Simulation summary

RbC8 (Fddd) by HSE06+D3 → a-axis lattice constant 4.935 Å, unit-cell parameter b 8.547 Å, c-axis lattice parameter 22.006 Å [experiment: a = 4.95, c = 22.78 Å (on the paper's own axes)]
D022 niobium trialuminide (I4/mmm) by rev-vdW-DF2 → a-axis lattice constant 3.840 Å, c-axis lattice parameter 8.613 Å [experiment: a = 3.844, c = 8.605 Å (D022)]